| Crystal | Space group | System | Theory | Density of electronic states g(E) within roughly 0.2 eV on either side of the Fermi level [states/eV per atom] |
|---|---|---|---|---|
| NiBiSe | P213 | (001) surface, 9.2 Å film | DFT (LDA) | 0.541 |